First-principles data

compound & space group & functional & density of electronic states at ε$_{F}$ [per eV per atom] \\
\hline
NbMoMn4 & F-43m & r²SCAN & 1.15 \\
MgAu$_{2}$Zn$_{2}$Ga$_{2}$ & No. 12 & r²SCAN & 0.22 \\
GaCr$_{5}$Se$_{8}$ & No. 216 & r²SCAN & 0.048 \\
TaFeP$_{2}$ & No. 62 & r²SCAN & 0.41 \\
beta-NiGa & - & r²SCAN & 0.40 \\
Y$_{2}$Ru$_{3}$Si & No. 194 & r²SCAN & 0.62 \\
Ta$_{2}$Pd$_{9}$Cu & No. 123 & r²SCAN & 0.25 \\
Sr$_{2}$GaTiO$_{6}$ & No. 225 & r²SCAN & 0.41 \\
PaHSeBr & No. 160 & r2SCAN+rVV10 & 0.44 \\
La$_{2}$CuCdAs$_{2}$O$_{2}$ & No. 115 & r²SCAN & 0.22 \\
Sc2FeGa8 & P4/mmm & r²SCAN & 0.30 \\
Ba$_{2}$Mg$_{3}$In$_{4}$Al & No. 115 & r²SCAN & 0.39 \\